| Compound | Symmetry | Case | Functional | Remark | Result |
|---|---|---|---|---|---|
| Σ25 (430)[001] symmetric tilt grain boundary in CsCl-type RhAl | - | - | PBEsol | not checked against measurements; may depend on the cell's size | work of separation (W_sep) 3.04 J/m2 |
| the second transition state in the aqueous cleavage of the Si-N bond of Si(NH2)3-NHCH3 (a cluster model of SiCN) by HF2⁻ | - | 3 further explicit waters, etchant at 1 mol/L, associative path; at this point: Si-N breaks | ωB97M-V/SMD//B3LYP-D4 | - | bond order (Wiberg) of the Si–N linkage to the departing fragment 0.08; IAO atomic charge at the Si centre 1.83 e; IAO-derived partial atomic charge on the N being displaced -0.68 e |
| a-SiO2 (4.1 OH/nm²) | - | bis(cyclopentadienyl)dihydridomolybdenum adsorbed on a full inhibitor layer of (dimethylamino)trimethylsilane (bound by SiMe3(NMe2) + H* → SiC3H9* + C2H7N; 2.8 per nm²), less one molecule per cell,, A = 1.45 nm² per cell | transition-state theory on rev-vdW-DF2//r2SCAN+rVV10 | not checked against measurements; one patch of a glass that a learned potential made; the slab has a lower form; with estimated vibrations | Arrhenius activation energy Ea,des for desorption of the intact molecule, T = 250 °C 0.55 eV; log10 k_des (k_des in s⁻¹) for desorption of the intact molecule at 150 °C 10.4; log10 k_des (k_des in s⁻¹) for desorption of the intact molecule at 250 °C 11.7; log10 k_des (k_des in s⁻¹) for desorption of the intact molecule at 350 °C 12.5 |
| β-Si3N4 (0001) surface with NH2 and NH densities of 6.0 and 6.0 nm⁻², respectively | - | reaction N-H* + SiMe3(NEt2) → N-SiMe3* + HNEt2 (first ligand exchange), A = 1.50 nm² per surface cell | r2SCAN+rVV10 | not checked against measurements; the by-product is still bonded | energy of reaction from isolated reactants to adsorbed products, before any product desorbs 1.04 eV |
| Mo(110) slab with a p(2×1) array of O adatoms in threefold-coordinated hollows (½ monolayer) | - | C atom (bonded to O and Ru, and to 2 Mo of the surface) of intact adsorbed tricarbonyl(2,3-dimethylbutadiene)ruthenium, surface coverage 0.89 nm⁻² | r2SCAN+rVV10 | at best metastable, as a reacted form is lower | bond distance R(C–O) 1.25 Å; bond distance R(C–Ru) 2.03 Å; minimum C–Mo bond distance to the substrate 2.22 Å; longest C–Mo bond length to the surface 2.25 Å; z coordinate relative to the highest non-hydrogen atom of the slab without adsorbate 0.7 Å |
| H* + MoO(OH)* → H2O* + MoO* on Si-terminated Mo3Si(110) | - | - | harmonic transition-state theory on optB88-vdW//rev-vdW-DF2 | the same calculation in rev-vdW-DF2 missed its lab check on barriers; the saddle is only one stage's, and another may be higher; DFT didn't follow the whole path | log10 of the forward rate constant in s⁻¹ at 200 °C, per site at unit coverages 2.4; log10 of the forward rate constant in s⁻¹ at 300 °C, per site at unit coverages 4.4; log10 of the forward rate constant in s⁻¹ at 400 °C, per site at unit coverages 5.8; log₁₀(k_−1/s⁻¹), reverse step, per site with θ = 1 for each reacting adsorbate, T = 300 °C 10.7 |
| film of SiO2 on (001) Si0.75Ge0.25 fully strained to Si | - | mean line of the regular Si atoms inside the Si0.75Ge0.25 in a stack | PBEsol on HSE06 geometries | one small model of the interface; the alloy is an ordered stand-in; the frozen core made Si's shifts 12% too large in test molecules | standard deviation of the initial-state Si 2p core-level shift across atoms 0.09 eV |
| an isolated pair of neutral Fe and Sn atoms | - | lowest electronic state found, spin-unrestricted | scalar-relativistic r2SCAN | spin-contaminated, so the true ground state's may differ | net unpaired electron count at an internuclear distance of 0.3 Å 0.00; net unpaired electron count at an internuclear distance of 1.4 Å 2; net unpaired electron count at an internuclear distance of 1.5 Å 2; net unpaired electron count at an internuclear distance of 1.6 Å 2; net unpaired electron count at an internuclear distance of 1.8 Å 2; net unpaired electron count at an internuclear distance of 2 Å 2 |
| the gas-phase addition MoO2(acac)2 + H2 → MoH(O)(acac)2(OH) | - | acac: acetylacetonate | ωB97M-V//ωB97X-D3(BJ) | not checked against measurements | ΔH_rxn at 298 K 73.0 kJ/mol; free enthalpy of reaction ΔrG at 100 °C and 1 bar 117.0 kJ/mol; free enthalpy of reaction ΔrG at 200 °C and 1 bar 129.2 kJ/mol; free enthalpy of reaction ΔrG at 300 °C and 1 bar 141.7 kJ/mol; free enthalpy of reaction ΔrG at 400 °C and 1 bar 154.2 kJ/mol |
| gaseous BH3(PH3)⁺ | - | doublet, cation of: trihydrido(phosphine)boron | ωB97X-D3(BJ) | - | zero-point vibrational energy (ZPVE) 1.500 eV; lowest harmonic vibrational wavenumber 138 cm-1; highest harmonic frequency 2776 cm-1 |
| HfF4(100) | - | reaction Hf(Me2amd)2* + 2 F* → Hf vacancy + HfF2(Me2amd)2(g) (Me2amd = N,N'-dimethylacetamidinate) at a top Hf atom (originally bonded to 6 F), 1.52 nm² cell | RPBE//r2SCAN+rVV10 | not checked against measurements; a state may be metastable | desorption energy (E_des) of the etch product -0.39 eV |
| a single W adatom on Cu(111) with a quarter monolayer of S | - | - | r2SCAN+rVV10 | the added element's arrangement is assumed | dTS(ad–S), shortest, lowest-barrier hop 2.21 Å; adatom z coordinate at the saddle point of the easiest hop, with the clean surface's topmost atom at z = 0 0.25 Å; net atomic charge from Bader analysis at the saddle of the easiest hop 1.14 e; absolute value of the Hirshfeld-projected spin moment on the adatom, easiest-hop TS 0.91 μ_B |
| amorphous indium gallium zinc oxide with an atomic ratio of In:Ga:Zn = 1:4:1 | - | O atom (neighbours Ga at 1.94 Å (which has 5 O), Ga at 2.00 Å (4 O), Zn at 2.02 Å (5 O), Zn at 2.06 Å (5 O); 2.85 Å from the defect) at an O vacancy (charge +1; the missing O was bonded to 3 Ga; nearest metals Ga at 1.8 Å, Ga at 2.0 Å, Ga at 2.2 Å, Ga at 3.1 Å and Zn at 3.1 Å) | LAK on r2SCAN geometries | a learned potential made the glass; it may ionize in a larger cell; this form is never the stable one in HSE06 | atomic s spin population ρs in the PAW sphere 0.012 electrons; l = 1 projected spin population in the atom's PAW augmentation sphere 0.044 electrons |
| gaseous In(NH2)3 | - | name: triamidoindium | ωB97M-V//ωB97X-D3(BJ) | not checked against measurements | vertical IP 9.12 eV; adiabatic ionization energy 8.41 eV; electron affinity (adiabatic) 0.46 eV; vertical detachment energy of the anion 1.36 eV |
| H-covered Si(110) with one adatom bound to each topmost Si | - | etch step (*Si)(*SiH)SiF2 + HF(g) + H2O(g) → (*Si)SiF3 + *SiH2 + H2O(g) (HF breaking the Si-Si chain bond, with H2O as the proton's relay; once the site has reacted with 1 HF), simulation cell of 1.25 nm² | r2SCAN+rVV10 | its k-points omit Γ, so the gap may be too wide | slab HOMO energy vs. vacuum before the reaction step -5.50 eV; slab LUMO energy vs. vacuum before the reaction step -3.45 eV; position of the slab's highest occupied electronic level after the step and loss of any gaseous product (vacuum level set to zero) -5.65 eV |
| cubic boron nitride | - | Zn interstitial defect | HSE06 | a lower state may be missing; the guest may have taken a host atom's site; not converged with the cell's size; the host's gap may be too narrow; this method missed its lab check | (0/-) CTL above the VBM 4.24 eV; (0/-) CTL below the CBM 1.55 eV; (-/2-) CTL above the VBM 4.90 eV; (-/2-) CTL below the CBM 0.89 eV |
| pristine TiN(100) | - | TiCl4 adsorbed on a full inhibitor layer of acetylacetone (enol) (bound by Hacac → C5H7O2* + ½ H2; 3.4 per nm²), less one molecule per cell,, A = 1.78 nm² per cell | transition-state theory on r2SCAN+rVV10 | not checked against measurements; it binds more strongly between the inhibitors; the adsorbed precursor is ionized, so this holds only at about one per cell; with estimated vibrations | Arrhenius activation energy Ea,des for desorption of the intact molecule, T = 250 °C 0.87 eV; log10 of the frequency factor for molecular desorption in s⁻¹ at 250 °C 16.2; log10 k_des (k_des in s⁻¹) for desorption of the intact molecule at 150 °C 5.8; log10 k_des (k_des in s⁻¹) for desorption of the intact molecule at 250 °C 7.8; log10 k_des (k_des in s⁻¹) for desorption of the intact molecule at 350 °C 9.1 |
| CaP2Pd2 | I4/mmm | - | TASK | not checked against measurements | combined area of the spin-up and spin-down Fermi surfaces 23.0 Å⁻²; vF (Fermi-surface average) 7.43 ×10⁵ m/s; density of states at the Fermi level 0.326 states/(eV atom) |
| elementary step BHCl* + * → BCl* + H* on W(110) | - | - | r2SCAN+rVV10//rev-vdW-DF2 | the same calculation in rev-vdW-DF2 missed its lab check | barrier height from the adsorbed reactant to the transition state 0.21 eV |
| pristine (001) facet of C54-type TiSi2 | - | C atom (bonded to H, 2 C and Ru, and to Ti of the surface; C-C 1.44 Å, C-Ru 2.22 Å, C-surface Ti 2.52 Å) of intact adsorbed RuCp2, surface coverage 0.64 nm⁻² | r2SCAN on r2SCAN+rVV10 geometries | the thin slab distorts; the surface is metastable, as it has a lower form; partly dissociated, with a bond stretched by over 18% | initial-state Bader charge of C (no core hole) -0.34 e; Bader charge on core-ionised C, counting the hole's positive charge -1.28 e; increase in the adsorbate's Bader electron population with the core hole (an overestimate of the charge transfer) 0.71 |
| Si(001) with an overlayer of Si3N4 | - | Si atom (bonded to 4 Si at 2.34 to 2.36 Å; 2.6 Å from the defect's centre; 7.8 Å into the Si from the interface) at interstitial H (charge -1; 8.1 Å into the Si from the interface) in a stack | r2SCAN ΔSCF on HSE06 geometries | atoms' shifts narrowly missed their lab check; one small model of the interface; the frozen core made Si's shifts 12% too large in test molecules | Si 2p binding energy shift with respect to the same atom without the defect -0.55 eV |
| one added water molecule (whole or as two hydroxyls) in amorphous In-Ga-Zn oxide (In:Ga:Zn = 1:2:1) | - | at a site beside a void where it rests at charge 0 as two hydroxyls, with O bonded to Ga at 1.94 Å, Zn at 2.23 Å, In at 2.29 Å, and O bonded to Ga at 2.10 Å, Ga at 2.13 Å, Zn at 2.44 Å | HISS | a learned potential made the glass; not checked against measurements, and a related check on crystals missed; one site in one model | energy of the hydroxyl pair with respect to the undissociated molecule 0.08 eV |
| elementary step AlH(CH3)Cl* + * → Al(CH3)Cl* + H* on Al3Ti(110) with Al termination | - | - | rev-vdW-DF2 | this method puts whole depositions too far uphill | reaction energy relative to isolated adsorbed species, without coadsorbate interactions 0.00 eV |
| sapphire (aluminium oxide) | - | O self-interstitial, charge 0, atom: Al with 7 O at 1.85 to 2.26 Å, 2.3 Å from the defect | PBEsol ΔSCF on r2SCAN geometries | such values missed their lab check, which had only other elements | ΔEB(Al 2p) relative to the perfect crystal 0.16 eV |